Mg14MnBi (P-6m2), neutral Mg vacancy (next to 2 Bi and 10 Mg), 32-atom cell / PBEsol+DMFT / largest persistent d-electron local moment in the paramagnet: 3.413 μB / highest instantaneous on-site magnetic moment of the d electrons: 3.522 μB
TaCuGe₂ (tantalum copper germanide) (P4/nmm, no. 129), neutral germanium vacancy defect (Vac_Ge) (next to 4 Cu and 4 Ta), 32 atoms per supercell / rev-vdW-DF2 / electronic DOS in a window of about ±0.4 eV centered on the Fermi energy: 0.287 states/eV per atom
Sr₆Ga₅N (strontium gallium nitride) (R3̄c, no. 167), neutral strontium vacancy defect (Vac_Sr), 24-atom supercell, elemental reference states / BEEF-vdW (remark: doubtful: it includes the strain energy of another functional's geometry) / formation enthalpy: 1.45 eV
Cs4Co2Se3SF2 (Cm) / PET-OMat-S (machine-learned potential) / transverse acoustic velocity vT in polycrystalline form: 1.974 km s⁻¹ / Debye characteristic temperature from elastic data: 225.3 K
Ni₃GeTe₂ (P6₃/mmc, no. 194), 2D sheet, 2 monolayers / HSE06+D3(BJ) / calculated band gap: 0.00 eV
MnAl3 (P42/mnm) / HSE06 (remark: doubtful: it includes the strain energy of another functional's geometry) / formation energy: 0.12 eV atom⁻¹ [measured: MnAl3 (phase not stated): formation enthalpy = -15.3 kcal/mol (298 K)]
CsNaPb₂Br₆ (cesium sodium lead bromide) (R3, no. 146), neutral interstitial lithium atom (Liᵢ), 30 atoms per supercell / r2SCAN / maximum displacement of a host atom from its unrelaxed position: 1.038 Å
Al₅AsTe₄ (Immm, no. 71) / r2SCAN / transverse acoustic velocity vT in polycrystalline form: 2.564 km s⁻¹ / Debye characteristic temperature from elastic data: 296.5 K
Sc₂Te₃ (scandium telluride) (R3̄, no. 148), (112̄0) surface, 7.0 Å thick film / HSE06 / EA: 4.32 eV
Cr3B4 (Immm) / r2SCAN / electronic DOS in a window of about ±0.4 eV centered on the Fermi energy: 0.618 states/eV per atom
Y5Ir4Ni (P4/mmm) / PBEsol / lowest zone-centre optic mode frequency (negative when imaginary): 38.87 cm-1
Hg₂PCl₂ (C2/m, no. 12), aluminum replacing mercury (Al_Hg) (next to 1 Cl and 1 P), 1 in every 12 substituted / LDA / calculated widest DOS gap near the Fermi level EF: 1.567 eV / calculated energy gap between occupied and unoccupied states: 0.000 eV
CdSn₂O₂Br₂, 2D sheet / TASK / EA: 2.44 eV
SrAg2GeS4 (I222), (001) surface, 11.4 Å film / HISS+SOC / E_vac − E_VBM: 5.93 eV
Mg₃Y₃AuAgCu (P3, no. 143) / PBEsol / electronic DOS in a window of about ±0.4 eV centered on the Fermi energy: 0.799 states/eV per atom
intermetallic SrNbIr (P4/nmm, no. 129) / PBEsol / B0: 66 GPa